Calculated properties

With HSE06 (relaxed in HSE06) + transition-state theory with r2SCAN prefactors, we obtain for H_i defect in amorphous In-Sn-Zn oxide, cation ratio In:Sn:Zn = 1:1:1 (150-atom model no. 5) (remark: a learned potential made the glass; the activation energy is too high, to judge by measurements on In-Ga-Zn oxides) an Arrhenius activation energy of the defect diffusivity (q = +1, 100–400 °C) of 1.38 eV and a log10 of the diffusion pre-exponential factor D_0 in cm²/s, charge state +1, 100 to 400 °C of -0.5.
With r2SCAN + transition-state theory, we obtain for a-In-Hf-O (In:Hf = 5:1) containing an H_i defect (155-atom model no. 4) (remark: a learned potential made the glass; the activation energy is too high, to judge by measurements on In-Ga-Zn oxides) an Arrhenius activation energy of the defect diffusivity (q = +1, 100–400 °C) of 1.18 eV and a log10 of the diffusion pre-exponential factor D_0 in cm²/s, charge state +1, 100 to 400 °C of -1.4.
With HISS + transition-state theory with r2SCAN prefactors, we obtain for a-In-W-O (In:W = 14:1) containing an H_i defect (sample-averaged value) (remark: a learned potential made the glass; the activation energy is too high, to judge by measurements on In-Ga-Zn oxides) an Arrhenius activation energy of the defect diffusivity (q = +1, 100–400 °C) of 1.35 eV.